DFT results

An O atom (bonded to 2 In, 1 Ga and 1 Zn at 1.90 to 2.35 Å) in a-InGaZnO4 at a low density of 5.24 g/cm³ (pristine, quenched model 7) was studied in r2SCAN (remark: such values missed their lab check; a learned potential made the glass), where its oxygen-17 quadrupolar coupling C_Q equals 4.89 MHz and its electric field gradient asymmetry parameter equals 0.21.